Simulation summary

Compound  Space group  Method  Remark  Highest zone-center phonon [cm⁻¹]
aluminum cobalt silicide Al3Co4Si4  No. 217  MACE-MPA-0 (machine-learned potential)  without LO-TO splitting  543